DFT results

| Compound | Case | Functional | Remark | Nuclear quadrupole coupling constant C_Q of ¹⁷O [MHz] |
|---|---|---|---|---|
| amorphous InGaZnO4 of low density (5.53 g/cm³) | O atom (bonded to 3 Ga; 2.46 Å from the defect) at an O vacancy (charge 0; the missing O was bonded to 2 Ga and 2 Zn; nearest metals Ga at 1.2 Å, Zn at 1.8 Å, Zn at 1.9 Å, Ga at 2.6 Å and Ga at 2.9 Å) | LAK on r2SCAN geometries | such values missed their lab check; a learned potential made the glass | 5.38 |